Simulation summary

## MnGe$_{4}$S$_{2}$Se$_{3}$ (space group R3m)
r²SCAN results
remark: not the ground state
largest on-site spin moment: 4.428 μB